DFT results

## gaseous MoCl6, name: molybdenum hexachloride
ωB97M-V//ωB97X-D3(BJ) results
remark: not checked against measurements; far from the other functionals
ionization energy (adiabatic, cation rearranged): 8.73 eV
vertical electron affinity (VEA): 4.88 eV
adiabatic electron affinity: 5.13 eV
E(neutral) − E(anion) at the anion's equilibrium geometry: 5.21 eV